Simulation summary

crystal & symmetry & case & functional & remark & result \\
\hline
trigonal SrRuIrO6 & P312 & - & r2SCAN meta-GGA & - & rms displacement along one axis at 298 K (Sr) 0.093 Å; rms displacement along one axis at 298 K (Ru) 0.072 Å; rms displacement along one axis at 298 K (Ir) 0.071 Å; rms displacement along one axis at 298 K (O) 0.095 Å \\
Zn(0001) on SiO2(001) (α-cristobalite structure) & - & - & r²SCAN+rVV10 with HSE06 band edges & - & electron barrier 2.22 eV \\
MnCu2Al3 & P4/mmm & - & r²SCAN + spin-orbit coupling & - & orbital moments (spins along c, Mn) 0.022 μB; orbital moments (spins along a, Mn) 0.016 μB \\
orthorhombic Si2N2O & Cmc21 & C on the N site adjacent to an O antisite on the N site & HSE06 hybrid DFT & - & binding energy (positive if they attract) (C_N(0) + O_N(+1) → C_N–O_N(+1)) 0.11 eV; binding energy (positive if they attract) (C_N(-1) + O_N(-1) → C_N–O_N(-2)) -0.34 eV \\
CuS(0001) [P63/mmc]/CdTe(110) [F-43m] contact & - & - & r²SCAN+rVV10 with HSE06 band edges & this method failed a lab check: a barrier's change between two metals on one substrate & electron barrier 0.83 eV; hole barrier 0.46 eV \\
hexagonal ZnMoN2 & P63mc & p-type conduction & r²SCAN + spin-orbit coupling & The undoped crystal's own electrons and holes change the coefficient by 10 μV/K or more up to 10¹⁹ per cm³ at 300 K, up to 10²⁰ at 600 K and up to 10²⁰ at 900 K, and the second set's often at heavier doping and lower temperature too. Those values, of which some even have their sign reversed, hang on the gap, and on giving electrons and holes the same relaxation time. r2SCAN usually makes a gap too narrow. HSE06 gives these bands a gap of 0.53 eV & highest power factor over relaxation time (900 K) 14 ×10¹⁰ W/(m K² s) \\
monoclinic NpI2Br2 & P2/m & - & r²SCAN+rVV10 shifted to the HSE06 gap & - & direct absorption at 589 nm 6.3 per μm \\
rhombohedral AgMnIn4S8 & R3m & - & r2SCAN meta-GGA & - & rms displacement along one axis at 298 K (Ag) 0.135 Å; rms displacement along one axis at 298 K (Mn) 0.107 Å; rms displacement along one axis at 298 K (In) 0.112 Å; rms displacement along one axis at 298 K (S) 0.107 Å \\
orthorhombic Mn5Ir & Amm2 & 193Ir Mössbauer parameters & r2SCAN meta-GGA & - & quadrupole splitting (Ir) 1.75 mm/s; field gradient Vzz (Ir) 11.3 ×10²¹ V/m²; field gradient's asymmetry (Ir) 0.02 \\
SiO2(101) [P41212]/CaPtF6(01-12) [R-3] interface & - & - & r²SCAN+rVV10 & - & work of separation 1.62 J/m²; interface dipole -0.38 eV \\
rhombohedral Ba2IrPdGa6 & R-3m & - & r2SCAN meta-GGA & - & field gradient Vzz (Ir) 4.99 ×10²¹ V/m²; field gradient's asymmetry (Ir) 0.00 \\
tetragonal Pt2TaAl & P4/mmm & - & r2SCAN meta-GGA & - & field gradient Vzz (Pt) 0.93 ×10²¹ V/m²; field gradient's asymmetry (Pt) 0.00; highest NQR line (Ta) 87.0 MHz \\